Simulation summary

- Mg2Pt3Sn2 (space group R3m, #160), neutral magnesium monovacancy (V_Mg), Mg-rich: r²SCAN formation energy 1.66 eV
- CdMgS4Zn2 (space group I-42m, #121), neutral zinc monovacancy (V_Zn), Zn-rich: r²SCAN formation energy 4.68 eV
- Ge3Te4 (space group R-3m, #166), neutral germanium monovacancy (V_Ge), Ge-rich: r²SCAN+rVV10 formation energy 0.57 eV
- Au12Cu6Li (space group R-3, #148), neutral copper monovacancy (V_Cu), Cu-rich: r²SCAN formation energy 0.54 eV
- MgCu3Au4 (space group I4/mmm), neutral Cu vacancy, Cu-rich: r²SCAN formation energy 0.37 eV
- Ti9C2N4 (space group P-3c1), neutral N vacancy, N-rich: r²SCAN formation energy 3.84 eV
- clinopyroxene GeMgO3, neutral magnesium monovacancy (V_Mg), Mg-rich: r²SCAN formation energy 9.98 eV
- HfK2Se3 (space group C2/m, #12), neutral selenium monovacancy (V_Se), Se-rich: r²SCAN+rVV10 formation energy 4.50 eV
- Mg3Au6In (space group P21/m), neutral Mg vacancy, Mg-rich: GGA-PBEsol formation energy 1.23 eV
- ZrTi7N8 (space group Fm-3m), neutral N vacancy, N-rich: r²SCAN formation energy 2.92 eV
- B2HfO6Sr (space group R-3, #148), neutral hafnium monovacancy (V_Hf), Hf-rich: r²SCAN formation energy 17.35 eV
- defect chalcopyrite Al2CdTe4 (space group I-4, #82), neutral tellurium monovacancy (V_Te), Te-rich: r²SCAN+rVV10 formation energy 2.90 eV
- YCrO3 (space group Pnma), neutral Cr vacancy, Cr-rich: r²SCAN formation energy 6.54 eV
- FeNi2 (space group I41/amd, #141), neutral nickel monovacancy (V_Ni), Ni-rich: r²SCAN formation energy 1.73 eV
- InSbSi2Te6 (space group P312, #149), neutral indium monovacancy (V_In), In-rich: r²SCAN+rVV10 formation energy 2.67 eV
- InO2Sc3 (space group Pmmn, #59), neutral oxygen monovacancy (V_O), O-rich: r²SCAN formation energy 6.44 eV
- Ag4Al4Y3 (space group Immm, #71), neutral aluminum monovacancy (V_Al), Al-rich: r²SCAN formation energy 1.23 eV
- CdCu2Se4Si (space group I-42m, #121), neutral copper monovacancy (V_Cu), Cu-rich: r²SCAN formation energy 0.17 eV
- AgTeTl (space group Pnma, #62), neutral silver monovacancy (V_Ag), Ag-rich: r²SCAN+rVV10 formation energy 0.34 eV
- LaO19Ta7 (space group P-6c2, #188), neutral oxygen monovacancy (V_O), O-rich: r²SCAN formation energy 4.71 eV
- AuTi5N4 (space group P63/mmc), neutral N vacancy, N-rich: r²SCAN formation energy 2.98 eV
- AsCuPdSe2 (space group Cmc21, #36), neutral selenium monovacancy (V_Se), Se-rich: r²SCAN formation energy 1.55 eV
- Fe3MgO12Sr4 (space group Im-3m, #229), neutral oxygen monovacancy (V_O), O-rich: r²SCAN formation energy 0.26 eV
- Fe2GeO5 (space group P-1, #2), neutral oxygen monovacancy (V_O), O-rich: r²SCAN formation energy 3.43 eV
- Ba3N2OZn (space group P4/mmm, #123), neutral nitrogen monovacancy (V_N), N-rich: r²SCAN formation energy 1.12 eV
- Al5Sb3Te3 (space group Cm, #8), neutral tellurium monovacancy (V_Te), Te-rich: r²SCAN+rVV10 formation energy 3.10 eV
- AgInTe4Zn2 (space group I-42m, #121), neutral tellurium monovacancy (V_Te), Te-rich: r²SCAN+rVV10 formation energy 2.36 eV
- LiSbSe2 (space group I41/amd, #141), neutral selenium monovacancy (V_Se), Se-rich: r²SCAN+rVV10 formation energy 1.92 eV
- CuGa5Se8 (space group C2, #5), neutral gallium monovacancy (V_Ga), Ga-rich: r²SCAN+rVV10 formation energy 2.19 eV
- willemite (O4SiZn2), neutral silicon monovacancy (V_Si), Si-rich: r²SCAN formation energy 13.76 eV
- defect chalcopyrite Ga2HgTe4, neutral gallium monovacancy (V_Ga), Ga-rich: r²SCAN+rVV10 formation energy 2.42 eV
- Cd2Mg2SeTe3 (space group C2, #5), neutral tellurium monovacancy (V_Te), Te-rich: r²SCAN formation energy 3.12 eV